First-principles data

Ba2TiGeO6 in No. 225, in the Sr2TiGeO6 lattice / DFT-PBEsol / mean distance to the nearest neighbour: 2.068 Å / mean distance from the Ba site to its 12 nearest neighbours: 2.718 Å
ordered TiPtNiIn0.5Al0.5 in No. 115, uniaxially strained by +1% along [001], zero transverse strain / DFT-r2SCAN / mean distance to the nearest neighbour: 2.630 Å / shortest distance from Al to its first shell of neighbours: 2.574 Å / longest distance from Al to its first shell of neighbours: 2.601 Å
Ca2MgNBi in No. 123, in the Ca2MgNSb lattice / DFT-r2SCAN / mean distance to the nearest neighbour: 2.494 Å / mean distance from the Bi site to its 12 nearest neighbours: 3.329 Å
β-tungsten trioxide in No. 60, 3 GPa / DFT-HSE06 (remark: doubtful: two programs disagree under PBEsol) / mean distance to the nearest neighbour: 1.775 Å / shortest distance from W to its first shell of neighbours: 1.752 Å / longest distance from W to its first shell of neighbours: 2.117 Å
CaAg2GaGe in No. 107, in the SrAg2GaGe lattice / DFT-PBEsol / mean distance to the nearest neighbour: 2.714 Å / mean distance from the Ca site to its 16 nearest neighbours: 3.418 Å
RbSeO4 in P-1, on the lattice of KSeO4 / DFT-PBEsol / mean distance to the nearest neighbour: 1.777 Å / mean distance from the Rb site to its 6 nearest neighbours: 2.789 Å
BaFe2SbAs in No. 107, in the BaMn2SbAs lattice / DFT-PBEsol / mean distance to the nearest neighbour: 2.551 Å / mean distance from the Fe site to its 8 nearest neighbours: 2.582 Å
YRhPt in No. 74, in the LaRhPt lattice / DFT-r2SCAN / mean distance to the nearest neighbour: 2.882 Å / mean distance from the Y site to its 16 nearest neighbours: 3.241 Å
V5RhSi2 in No. 115, in the V5RhGa2 lattice / DFT-r2SCAN / mean distance to the nearest neighbour: 2.424 Å / mean distance from the Si site to its 12 nearest neighbours: 2.652 Å
Ba2CuN2 in I4/mmm, on the lattice of Ca2CuN2 / DFT-r2SCAN / mean distance to the nearest neighbour: 2.030 Å / mean distance from the Ba site to its 5 nearest neighbours: 2.514 Å
Sc2YN3 in Cmcm, on the lattice of Sc2InN3 / DFT-r2SCAN / mean distance to the nearest neighbour: 2.211 Å / mean distance from the Y site to its 6 nearest neighbours: 2.307 Å
HfTi2Cu3 in No. 164, in the HfTi2Zn3 lattice / DFT-r2SCAN / mean distance to the nearest neighbour: 2.724 Å / mean distance from the Cu site to its first shell of neighbours: 2.890 Å
zincblende magnesium telluride, uniaxially strained by +2% along [110], zero transverse strain / DFT-r2SCAN / mean distance to the nearest neighbour: 2.811 Å / shortest distance from Te to its first shell of neighbours: 2.811 Å / longest distance from Te to its first shell of neighbours: 2.822 Å
AlBP2 in No. 160, [1-100]–[0001] shear strain: +3.6% / DFT-r2SCAN / mean distance to the nearest neighbour: 2.080 Å / shortest distance from B to its first shell of neighbours: 1.972 Å / longest distance from B to its first shell of neighbours: 2.143 Å
Si2GeAl in No. 8, in the Si2GeSn lattice / DFT-r2SCAN / mean distance to the nearest neighbour: 2.514 Å / mean distance from the Al site to its 8 nearest neighbours: 2.938 Å
SrCuYS3 in No. 63, in the SrCuBiS3 lattice / DFT-HSE06 / mean distance to the nearest neighbour: 2.535 Å / mean distance from the Y site to its 6 nearest neighbours: 2.769 Å